Computed values

monoclinic FeMoI4Cl [C2/m, No. 12] by r2SCAN+U+rVV10 → mean atomic volume 33.1 Å3/atom
PdGeTeO6 [C2] by r²SCAN → mean atomic volume 11.7 Å3/atom
rhombohedral Tl2Pb2Sb2Te3 [R-3m, No. 166], ISPIN = 1 by r2SCAN+rVV10 → mean atomic volume 34.7 Å3/atom
orthorhombic KNbWO6 [Imma, No. 74] by r²SCAN → mean atomic volume 15.4 Å3/atom
orthorhombic Sr2FeInO5 [Ima2, No. 46] by r2SCANh → mean atomic volume 14.6 Å3/atom
orthorhombic Ni4CrCl10 [Pnnm, No. 58] by r2SCAN+U+rVV10 → mean atomic volume 19.5 Å3/atom
orthorhombic ReCoIr4 [Amm2, No. 38] by r²SCAN → mean atomic volume 13.8 Å3/atom
rhombohedral Ca2BN2Br [R-3m, No. 166] by GGA-PBE → mean atomic volume 18.9 Å3/atom